Formula; Symmetry; Case; Method; Remark; Result
bare Mo(110) slab; -; "surface Mo atom (bonded to H and 10 Mo, and to Ta of the adsorbate; 0.1 Å above the adsorbate-free surface's top heavy atom) beside intact adsorbed Ta(NMe2)5, surface coverage 0.89 nm⁻²"; r²SCAN on r²SCAN+rVV10 geometries; "partly dissociated, with a bond stretched by over 18%; at best metastable, as a reacted form is lower"; "Q_Bader of Mo (ground state) 0.02 e; Bader charge on Mo in the core-hole state, including the charge of the hole -0.42 e"
Al-doped 4H-SiC (P6₃mc, 3.0×10²¹ cm⁻³, 6.25% of C sites substituted); -; neutral dopants periodically arranged on hexagonal sites (4 Si neighbors, symmetry 3m), undoped lattice constants from r2SCAN, SOC omitted; DFT-r2SCAN; "not checked against measurements; another form is close in energy, and other methods may prefer it"; "total magnetization per dopant atom 0.15 μB; atom-resolved magnetic moment M(Al) 0.03 μB; contribution of Al's neighbours to the magnetic moment 0.04 μB"
Cs3Cu8Se6; C2/m; r2SCAN structure, axes b < c < a; DFT-HSE06; -; ρ_0λ from the directionally averaged conductivity in the constant-mean-free-path approximation 58.3 ×10⁻¹⁶ Ω m²
diamond(100) slab with H surface coverage of 2.0 atoms per square nanometre, built from the bare (2×1) surface with symmetric dimers; -; 1.01 nm² surface cell; r²SCAN+rVV10; "from a provisional projection; r2SCAN+rVV10's magnetism here may be an artefact"; "mean ICOHP of the intact C–C back bonds before modification, for surface C bonded to 1 H of the added atoms -12.84 eV; mean ICOHP per intact C–C back bond in the modified surface, surface C carrying 1 added H -10.19 eV"
benzaldehyde adsorbed on hydroxylated anatase TiO2(001), with 4.7 terminal OH per nm²; -; molecular adsorption, coverage 0.78 nm⁻²; r²SCAN+rVV10; the real surface's reconstruction is left out; "total Bader charge summed over the adsorbate atoms, net of nuclear charge 0.05 e; change in vacuum level on adsorption -0.27 eV"
Ru–CH2CHCHCH2 bond cleavage in adsorbed Ru(CH2CHCHCH2), giving Ru* + CH2CHCHCH2*, on Ru(10-15); -; -; optB88-vdW//rev-vdW-DF2; the same calculation in rev-vdW-DF2 missed its lab check; activation energy from the adsorbed reactant 0.77 eV
gaseous InH2(NiPr2); -; name: (diisopropylamido)dihydridoindium; ωB97M-V without VV10//ωB97X-D3(BJ); not checked against measurements; average static electronic dipole polarizability 18.3 Å^3
Mo(PF3)4 adsorbed on Si-terminated Mo5Si3(110); -; -; rev-vdW-DF2; "this method missed its lab check; some starts fell apart, so it may be short-lived"; energy of formation from Mo(s), HF(g), PH3(g) and H2(g) -8.77 eV
clean α-Al2O3(0001); -; intact adsorbed TaCl5, surface coverage 0.73 nm⁻²; r²SCAN on r²SCAN+rVV10 geometries; -; ΔE_vac relative to the adsorbate-free surface 0.87 eV
interstitially incorporated O2 molecule in amorphous indium-gallium oxide (In:Ga molar ratio of 1:1); -; site beside a cavity, triplet O2 when q = 0, no metal–O bond at either end, n-type limit with E_F at the CBM, vs. O2 gas; HISS; "a learned potential made the glass; not checked against measurements, and a related check on crystals missed; without dispersion; one site in one model"; "formation energy in charge state 0 0.87 eV; formation energy in charge state -1 0.05 eV; formation energy in charge state -2 -0.01 eV"
the aqueous equilibrium [Zr(OH)3(H2O)3]⁺ ⇌ [Zr(OH)4(H2O)2] + H⁺; -; -; PBE0-D3(BJ)/SMD//B3LYP-D4 with no outer waters and a literature proton hydration energy; "the same calculation in ωB97M-V/SMD missed its lab check; the method's mean absolute error on like measurements is 4.1 log units"; ionisation constant pKa at 25 °C 5.9
Ca5Au2; C2/c; r2SCAN structure, axes b < c < a; r²SCAN with spin–orbit coupling; -; ρ_0λ from the directionally averaged conductivity in the constant-mean-free-path approximation 24.7 ×10⁻¹⁶ Ω m²
reaction Ru(tmm)(CO)3(g) + AlCl3(g) + 1/2 H2(g) → RuAl(s) + 2 C2H2(g) + 3 CO(g) + 3 HCl(g); -; tmm: trimethylenemethane; rev-vdW-DF2; this method missed its lab check, putting depositions too far uphill; "ΔE_el for the reaction 8.74 eV; reaction free energy at 200 °C with each gas at 1 bar 4.36 eV; reaction free energy at 300 °C with each gas at 1 bar 3.55 eV; reaction free energy at 400 °C with each gas at 1 bar 2.74 eV"
electron-induced heterolytic cleavage CClI2 → CI2⁺ + Cl⁻ in the gas phase; -; -; CCSD(T)//ωB97X-D3(BJ); not checked against measurements; minimum energy thermochemically required for the reaction at 0 K 7.61 eV
reaction IrO(hfac)* → Ir(hfac)* + O* on Ir(211); -; hfac: hexafluoroacetylacetonate; optB88-vdW//rev-vdW-DF2; this method puts whole depositions too far uphill; reaction energy E_rxn, non-interacting separate adsorbates -0.58 eV
Ni2B; I4/mcm; r2SCAN structure; r²SCAN + Boltzmann transport with a constant mean free path; not checked against measurements; "[ρ(B) − ρ(0)]/ρ(0) (orbital, B ⊥ J, mean of three axes, Bλ = 100 T nm) 0.61 %; [ρ(B) − ρ(0)]/ρ(0) (orbital, B ⊥ J, mean of three axes, Bλ = 1000 T nm) 20 %; longitudinal orbital MR (three-axis average, field × mean free path = 100 T nm) 0.22 %; longitudinal orbital MR (three-axis average, field × mean free path = 1000 T nm) 8.1 %"
Hf(NEtMe)4 adsorbed on Si(100)-(2×1), with one NH2 and one H on each dimer, and every NH2 on the same side of the row; -; molecular adsorption, coverage 0.42 nm⁻²; ωB97M-V//r²SCAN+rVV10; not checked against measurements; adsorbate binding energy E_b (more negative = stronger binding) -1.03 eV
4H-SiC(0001) passivated with one OH group per surface silicon; -; band of the antisymmetric Si-O stretch of O bonded to two Si (one mode per cell) at the reacting site after the step O-H* + SiMe3(NMe2) → O-SiMe3* + HNMe2, cell area 1.0 nm²; r²SCAN+rVV10; "not checked against measurements; an idealized termination; the product may have lower forms"; I_IR per cell (E ⊥ surface) 310 km/mol
gallium zinc oxide (amorphous, 1 Ga per 1 Zn); -; "Ga atom (bonded to 4 O; 3.48 Å from the defect) at interstitial H (charge +1; as a hydroxyl; nearest metals Zn at 2.3 Å, Zn at 2.4 Å, Zn at 2.5 Å, Zn at 2.8 Å and Zn at 3.2 Å)"; DFT-r2SCAN; "such values missed their lab check; a learned potential made the glass"; "⁷¹Ga QCC (C_Q) -7.4 MHz; asymmetry parameter η of the electric field gradient tensor 0.83"
GaAs(100)-(2×2), ending in As dimers with one H each; -; "surface As atom (bonded to H, As and 2 Ga; 0.4 Å below the surface's top heavy atom; one of 4 alike)"; r²SCAN on r²SCAN+rVV10 geometries; -; "Q_Bader of As (ground state) -0.09 e; Bader charge on As in the core-hole state, including the charge of the hole -0.27 e"
polar orthorhombic (Pca21) HfO2 with Al on 3.12% of the cation sites and Ta on 3.12% of the cation sites; -; stress-free, one quasi-random Hf30AlTaO64 cell, uniform polarization reversal with oxygen crossing the cation planes, through Pbcm; r²SCAN+rVV10; "this method missed its lab check; real films switch at far lower fields"; "forward intrinsic coercive field (maximum-slope estimate from the switching path) 15.9 MV/cm; backward intrinsic coercive field (maximum-slope estimate from the switching path) 15.7 MV/cm"
α-quartz silicon dioxide; P3221, no. 154; O-site vacancy, spin-polarized, total moment 1 μB at charge state +1 and 0 μB at charge state 0, not the lowest-energy structure but a metastable one at charge state +1; HISS; "one charge is never the lowest (negative U); from an extrapolated curve; such barriers missed their lab check, and real ones can be far lower"; "height of the crossing point above the initial-state minimum in the configuration coordinate diagram, electron capture at q = +1 2.25 eV; classical barrier to hole trapping by the defect in charge state 0, from configuration-coordinate curves 0.01 eV"
amorphous Ta2O5 with 4.7 OH per nm²; -; "tetrakis(dimethylamido)hafnium adsorbed on a full inhibitor layer of aniline (bound by aniline + OH* → C6H6N* + H2O; 3.9 per nm²), 1.27 nm² cell, gas at 10 Pa"; transition-state theory on rev-vdW-DF2//r²SCAN+rVV10; "not checked against measurements; one patch of a glass that a learned potential made; the slab has a lower form; with estimated vibrations"; log10 of the equilibrium fractional coverage by the intact molecule at 250 °C, ignoring reactions -9.7
gaseous SiMe2(SiMe3)⁻; -; singlet, anion of: dimethyl(trimethylsilyl)silicon; ωB97X-D3(BJ); -; ZPE 5.004 eV
(100) crystal plane of beta-phase ZrF4, as a surface; -; top Zr atom (originally bonded to 6 F) carrying 2 PMe3, 1.54 nm² surface cell; r²SCAN+rVV10; a state may be metastable; "q_Bader(Zr) 2.71 e; total Bader charge on the ligands 0.44 e; outward movement of the Zr atom 0.24 Å; shortest Zr-surface bond distance, d_min 2.09 Å; residual coordination number of the Zr atom to the surface 5"
bare TiN(100) slab; -; "reaction RuCp2 → C10H9Ru* + H* (by C-H scission, on the surface's metal atoms; RuCp2 = bis(cyclopentadienyl)ruthenium), 1.16 nm² supercell, gas pressure 10 Pa"; transition-state theory on optB88-vdW//r²SCAN+rVV10; "r2SCAN+rVV10 missed its lab check on sticking probabilities; a structure isn't fully relaxed; assumes that the H is carried off"; "lg(r_net / s⁻¹) per site, competing pathways excluded, T = 150 °C -6.7; lg(r_net / s⁻¹) per site, competing pathways excluded, T = 250 °C -5.4; lg(r_net / s⁻¹) per site, competing pathways excluded, T = 350 °C -4.4; lg(r_net / s⁻¹) per site, competing pathways excluded, T = 450 °C -3.7"
the reaction Ru(dmbd)(CO)3(g) + 2 [Al(CH3)2Cl]2(g) → RuAl2(s) + 2 Al(CH3)Cl2(g) + dmbd(g) + 3 CO(g) + 6 CH3(g); -; dmbd: 2,3-dimethylbutadiene; RPBE//rev-vdW-DF2; this method missed its lab check, putting depositions too far uphill; "ΔE_el for the reaction 12.67 eV; reaction free energy at 200 °C with each gas at 1 bar 5.54 eV; reaction free energy at 300 °C with each gas at 1 bar 4.23 eV; reaction free energy at 400 °C with each gas at 1 bar 2.95 eV"
free-standing (101) slab of polar orthorhombic (Pca21) Hf0.5Zr0.5O2 with 8 cation layers; -; polar axis c, Hf and Zr in alternate planes, at -3% biaxial strain, with 1 × (OH⁻ added on the positive face and H⁺ added on the negative face) per 35 Å² cell; HSE06 on r²SCAN+rVV10 geometries; "not checked against measurements; sensitive to the arrangement of H; the k-mesh can miss a band edge"; "ionization potential of the positively poled surface 6.91 eV; IP (P⁻ surface) 6.85 eV; electron affinity (EA) on the face with positive polarisation charge 1.61 eV; EA of the negatively polarized surface 1.55 eV; computed bandgap (counting any surface states) 5.3 eV"
an adlayer of CO on Si-terminated PtSi(011) (axes b < a < c); -; 1.58 nm² cell; r²SCAN+rVV10//rev-vdW-DF2; "not checked against measurements; the surface itself rearranges; at best metastable in rev-vdW-DF2"; "average E_ads at 7.6 adsorbates/nm², negative for exothermic adsorption -0.68 eV; average E_ads at 10.8 adsorbates/nm², negative for exothermic adsorption -0.43 eV"
hybrid organosilica glass (SiCOH) with CH2 substituted for one in four bridging oxygens (simulation cell Si32C16O48H32); -; reaction Si-C + H2 → Si-H + H-C of one molecule with one Si-C bond, one representative site, d(Si–C) = 1.88 Å, attacked Si bound to 2 O + 2 C, leaving C to 2 H + 2 Si, ∠Si–C–X = 107°, 108°, 118°; r²SCAN+rVV10; "this method missed its lab check on reaction energies; the glass is a bond-switching model"; reaction energy ΔE referenced to the isolated molecule and the bare glass, negative if favorable 0.39 eV
CH4 on pristine cubic (bixbyite) In2O3(111); -; molecular adsorption, coverage 0.56 nm⁻²; r²SCAN+rVV10; -; adsorbate binding energy E_b (more negative = stronger binding) -0.32 eV
gas-phase reaction Be(OMe)2 → BeH(OMe) + HCHO; -; -; transition-state theory on PBE0-D3(BJ); "not checked against measurements; the saddle lies below the separated products"; "log10(k∞/s⁻¹) at 200 °C -12.9; log10(k∞/s⁻¹) at 300 °C -8.4; log10(k∞/s⁻¹) at 400 °C -5.2"